DFT results

ferroelectric orthorhombic HfO₂, pair made of Zr substituting for Hf and Ti substituting for Hf, charge +1, spin 1/2, about C1 symmetry, nucleus: Hf with 7 O at 2.03 to 2.26 Å, 2.26 Å from the atom with the most spin / r²SCAN on HSE06 geometries (remark: hardly checked against measurements for such a metal; a lower, rearranged state exists; the electron may be partly the host's own; the isotropic part lacks core polarization) / Hf-177 isotropic HFCC: -9.48 MHz / ¹⁷⁷Hf anisotropic hyperfine parameter b (A∥ = a + 2b): 0.32 MHz